Computed values

orthorhombic gallium(II) oxide (GaO) [Imm2] (+1% uniaxial strain along [010]) was studied in PBEsol, where its minimum optical phonon frequency ω_min at the Γ point (imaginary modes negative) equals 130.6 cm⁻¹, its average electronic part of the relative permittivity equals 4.587 and its isotropically averaged refractive index n(λ → ∞) equals 2.142.
Within r²SCAN, rhombohedral InAlN2 [R-3m] (+1.2% biaxial strain in the (0001) plane) is found to have a minimum optical phonon frequency ω_min at the Γ point (imaginary modes negative) of 185.2 cm⁻¹.